DFT results

IrCo3 [C2/m, monoclinic]
functional: DFT (r2SCAN)
mean distance from the Co site to its 12 nearest neighbours: 2.570 Å

Co2Pd3Ni [C2/m, monoclinic]
functional: DFT-PBEsol
mean distance from the Co site to its 12 nearest neighbours: 2.616 Å

Co2Fe5Pd3 [P2/m]
functional: DFT-PBEsol
mean distance from the Co site to its 12 nearest neighbours: 2.570 Å